Calculated properties

hexagonal Al₃AsSb₂ [No. 186], (101̄0)-oriented surface, 3.7 Å thick film | LDA | E_vac − E_VBM: 5.31 eV
monoclinic CaGeO₃ [No. 15], (001)-oriented surface, 8.0 Å thick film | MS0 | E_vac − E_VBM: 5.82 eV